DFT results

* IrRh2Co3Ni2 [C2/m]: DFT-LDA net magnetization 0.86 μB per atom
* Ir2NiO6(001) surface [P42/mnm], 18.5 Å slab: DFT-LDA net magnetization 0.19 μB per atom